Calculated properties

* Zr2N2BrI (space group Pmm2): rev-vdW-DF2 computed bandgap 1.36 eV
* Sr2Au (001) surface (space group Pnnm), 11.2 Å film: HSE computed bandgap 0.00 eV
* Y2ZrSb3 (space group I4/mmm): MACE-MPA-0 (machine-learned potential) lowest Γ-point phonon frequency excluding acoustic modes (imaginary reported as negative) 45.37 cm⁻¹
* MgAgCu2 (100) surface (space group I-4m2), 7.7 Å film: MACE-MPA-0 (machine-learned potential) surface formation energy 0.99 J/m²